Q: What does transition-state theory on rev-vdW-DF2//r2SCAN+rVV10 give for the reaction N-H* + GeH4 → N-GeH3* + H2 on amorphous Si₂N₂O substrate exposing 1.7 NH₂, 3.4 OH and 3.4 NH sites per square nanometer (10 Pa gas pressure, 1.18 nm² cell) (remark: this method missed its lab check on sticking probabilities; its edge-sharing tetrahedra may be unusually reactive; one patch of a glass that a learned potential made; the slab has a lower form; with estimated vibrations)?
A: The log10 of the net turnover frequency in s⁻¹ at 150 °C, neglecting competing reactions is -17.2, the log10 of the net turnover frequency in s⁻¹ at 250 °C, neglecting competing reactions is -13.8, the log10 of the net turnover frequency in s⁻¹ at 350 °C, neglecting competing reactions is -11.4 and the log10 of the net turnover frequency in s⁻¹ at 450 °C, neglecting competing reactions is -9.7.

Q: What does transition-state theory on r2SCAN+rVV10 give for the reaction Hf(NMe2)4 → C8H23HfN4* + H* (by C-H scission; Hf(NMe2)4 = tetrakis(dimethylamido)hafnium) at a full inhibitor layer of benzaldehyde (bound by benzaldehyde → C7H5O* + ½ H2; 2.5 per nm²) on clean ruthenium (0001) surface (10 Pa gas pressure, 1.57 nm² cell) (remark: not checked against measurements; assumes that the H is carried off; the inhibitors move aside, over an unknown barrier; with estimated vibrations)?
A: The log10 of the net turnover frequency in s⁻¹ at 150 °C, neglecting competing reactions is 1.2, the log10 of the net turnover frequency in s⁻¹ at 250 °C, neglecting competing reactions is -0.3 and the log10 of the net turnover frequency in s⁻¹ at 350 °C, neglecting competing reactions is -1.3.

Q: What does transition-state theory on ωB97M-V//r2SCAN+rVV10 give for the reaction [C4H9O3P]H* + Hf(OtBu)4 → [C4H9O3P]Hf(OtBu)3* + tBuOH (Hf(OtBu)4 = tetrakis(tert-butoxo)hafnium) at a full inhibitor layer of butylphosphonic acid (bound by BuPO3H2 + OH* → PC4H10O3* + H2O; 3.3 per nm²), less one molecule per cell, on a-HfO₂ slab with 6.7 surface OH per nm² (10 Pa gas pressure, 1.19 nm² cell) (remark: not checked against measurements; crowded by its periodic images; one patch of a glass that a learned potential made; other bonds change too; with estimated vibrations)?
A: The log10 of the net turnover frequency in s⁻¹ at 150 °C, neglecting competing reactions is 1.3, the log10 of the net turnover frequency in s⁻¹ at 250 °C, neglecting competing reactions is -0.1 and the log10 of the net turnover frequency in s⁻¹ at 350 °C, neglecting competing reactions is -1.1.

Q: What does transition-state theory on HSE06-D3(BJ)//r2SCAN+rVV10 give for the reaction O-H* + Ru(EtCp)2 → O-Ru(EtCp)* + EtCpH (Ru(EtCp)2 = bis(ethylcyclopentadienyl)ruthenium) at a full inhibitor layer of acetic acid (bound by AcOH + OH* → C2H3O2* + H2O; 5.4 per nm²) on a-Al₂O₃ slab with 7.2 surface OH per nm² (10 Pa gas pressure, 1.11 nm² cell) (remark: not checked against measurements; crowded by its periodic images; from a constrained structure, not a true saddle; one patch of a glass that a learned potential made; the final products' energy is unknown; the reference layer relaxed to a lower form; the slab has a lower form; with estimated vibrations)?
A: The log10 of the net turnover frequency in s⁻¹ at 150 °C, neglecting competing reactions is -72.7, the log10 of the net turnover frequency in s⁻¹ at 250 °C, neglecting competing reactions is -59.3 and the log10 of the net turnover frequency in s⁻¹ at 350 °C, neglecting competing reactions is -50.2.

Task: estimate the transition-state theory on optB88-vdW//r2SCAN+rVV10 result for the reaction Ru(tmm)(CO)3 → Ru(tmm)(CO)2* + CO* (Ru(tmm)(CO)3 = tricarbonyl(trimethylenemethane)ruthenium) at a full inhibitor layer of pyridine (bound by pyridine → C5H4N* + ½ H2; 4.5 per nm²), less one molecule per cell, on bare TiN(100) (1.78 nm² cell, gas at 10 Pa) (remark: not checked against measurements; the product can fall back, so it assumes a further step that takes 1 s; with estimated vibrations).
Answer: log10 of the net turnover frequency in s⁻¹ at 150 °C, neglecting competing reactions -16.8, log10 of the net turnover frequency in s⁻¹ at 250 °C, neglecting competing reactions -15.2 and log10 of the net turnover frequency in s⁻¹ at 350 °C, neglecting competing reactions -14.9

Task: estimate the transition-state theory on rev-vdW-DF2//r2SCAN+rVV10 result for the reaction HfCp2Me2 → Hf(C5H5)2Me* + Me* (HfCp2Me2 = bis(cyclopentadienyl)dimethylhafnium) on amorphous WO3 with 4.1 OH per nm² (a model of tungsten's native oxide) (1.46 nm² cell, gas at 10 Pa) (remark: this method missed its lab check on sticking probabilities; one patch of a glass that a learned potential made; the product can fall back, so it assumes a further step that takes 1 s; with estimated vibrations).
Answer: log10 of the net turnover frequency in s⁻¹ at 150 °C, neglecting competing reactions -0.4, log10 of the net turnover frequency in s⁻¹ at 250 °C, neglecting competing reactions -1.8, log10 of the net turnover frequency in s⁻¹ at 350 °C, neglecting competing reactions -3.9 and log10 of the net turnover frequency in s⁻¹ at 450 °C, neglecting competing reactions -5.4

Q: What does transition-state theory on r2SCAN+rVV10 give for the reaction Mo(C6H6)* + H2 → Mo(H2)* + C6H6 (with the co-reactant's H-H bond parted) on amorphous Si3N4 with 4.3 NH2 and 4.3 NH per nm², carrying the product of Mo(C6H6)2 → Mo(C6H6)* + C6H6 (1.16 nm² cell, gas at 10 Pa) (remark: not checked against measurements; a higher saddle may lie on the way; a lower path may exist; a structure isn't fully relaxed; includes a rearrangement of the surface; its edge-sharing tetrahedra may be unusually reactive; its electronic state is in doubt; one patch of a glass that a learned potential made; the adsorbed molecule has a nearly broken bond; the adsorbed product is no minimum; the precursor's own reaction is doubtful; the products lie above the transition state; the saddle may be that of another motion; the slab has a lower form; with estimated vibrations)?
A: The log10 of the net turnover frequency in s⁻¹ at 150 °C, neglecting competing reactions is -21.2, the log10 of the net turnover frequency in s⁻¹ at 250 °C, neglecting competing reactions is -16.6, the log10 of the net turnover frequency in s⁻¹ at 350 °C, neglecting competing reactions is -13.6 and the log10 of the net turnover frequency in s⁻¹ at 450 °C, neglecting competing reactions is -11.4.

Task: estimate the transition-state theory on optB88-vdW//r2SCAN+rVV10 result for the reaction O-H* + HfCpCl3 → O-Hf(C5H5)Cl2* + HCl (HfCpCl3 = trichloro(cyclopentadienyl)hafnium) at a full inhibitor layer of acetic acid (bound by AcOH + OH* → C2H3O2* + H2O; 3.4 per nm²) on a-SiO₂ slab with 4.1 surface OH per nm² (10 Pa gas pressure, 1.45 nm² cell) (remark: not checked against measurements; an unconfirmed saddle; one patch of a glass that a learned potential made; the separated products may be too high; the slab has a lower form; with estimated vibrations).
Answer: log10 of the net turnover frequency in s⁻¹ at 150 °C, neglecting competing reactions -8.2, log10 of the net turnover frequency in s⁻¹ at 250 °C, neglecting competing reactions -7.1 and log10 of the net turnover frequency in s⁻¹ at 350 °C, neglecting competing reactions -6.3

Task: estimate the transition-state theory on r2SCAN+rVV10 result for the reaction Ru(EtCp)2 → C14H17Ru* + H* (by C-H scission; Ru(EtCp)2 = bis(ethylcyclopentadienyl)ruthenium) at a full inhibitor layer of 3-hexyne (bound by hexyne → C6H9* + ½ H2; 2.7 per nm²), less one molecule per cell, on bare Cu(111) (1.48 nm² cell, gas at 10 Pa) (remark: not checked against measurements; assumes that the H is carried off; the inhibitors move aside, over an unknown barrier; with estimated vibrations).
Answer: log10 of the net turnover frequency in s⁻¹ at 150 °C, neglecting competing reactions -6.2, log10 of the net turnover frequency in s⁻¹ at 250 °C, neglecting competing reactions -5.2 and log10 of the net turnover frequency in s⁻¹ at 350 °C, neglecting competing reactions -4.4

Q: What does transition-state theory on HSE06-D3(BJ)//r2SCAN+rVV10 give for the reaction Hf(OtBu)4 → Hf(OtBu)3* + OtBu* (Hf(OtBu)4 = tetrakis(tert-butoxo)hafnium) on a-MoO₃ with 4.1 OH/nm² (Mo native oxide model) (10 Pa gas pressure, 1.46 nm² cell) (remark: r2SCAN+rVV10 missed its lab check on sticking probabilities; crowded by its periodic images; from a constrained structure, not a true saddle; one patch of a glass that a learned potential made; the product can fall back, so it assumes a further step that takes 1 s; with estimated vibrations)?
A: The log10 of the net turnover frequency in s⁻¹ at 150 °C, neglecting competing reactions is 3.9, the log10 of the net turnover frequency in s⁻¹ at 250 °C, neglecting competing reactions is 0.1, the log10 of the net turnover frequency in s⁻¹ at 350 °C, neglecting competing reactions is -2.7 and the log10 of the net turnover frequency in s⁻¹ at 450 °C, neglecting competing reactions is -4.7.

Q: What does transition-state theory on optB88-vdW//r2SCAN+rVV10 give for the reaction [C4H3N]H* + Hf(NMe2)4 → [C4H3N]Hf(NMe2)3* + HNMe2 (Hf(NMe2)4 = tetrakis(dimethylamido)hafnium) at a full inhibitor layer of pyrrole (bound by pyrrole → C4H4N* + ½ H2; 4.7 per nm²), less one molecule per cell, on bare W(110) (1.48 nm² cell, gas at 10 Pa) (remark: not checked against measurements; with estimated vibrations)?
A: The log10 of the net turnover frequency in s⁻¹ at 150 °C, neglecting competing reactions is 3.9, the log10 of the net turnover frequency in s⁻¹ at 250 °C, neglecting competing reactions is 2.2 and the log10 of the net turnover frequency in s⁻¹ at 350 °C, neglecting competing reactions is 0.8.

Task: estimate the transition-state theory on r2SCAN+rVV10 result for the reaction MoCl5 → MoCl4* + Cl* at a full inhibitor layer of acetic acid (bound by AcOH + OH* → C2H3O2* + H2O; 4.5 per nm²), less one molecule per cell, on monoclinic ZrO₂(-111), hydroxylated (4.5 bridging OH per nm²) (10 Pa gas pressure, 1.33 nm² cell) (remark: not checked against measurements; a higher saddle may lie on the way; an unconfirmed saddle; the product can fall back, so it assumes a further step that takes 1 s; with estimated vibrations).
Answer: log10 of the net turnover frequency in s⁻¹ at 250 °C, neglecting competing reactions -7.1, log10 of the net turnover frequency in s⁻¹ at 400 °C, neglecting competing reactions -8.6 and log10 of the net turnover frequency in s⁻¹ at 550 °C, neglecting competing reactions -9.5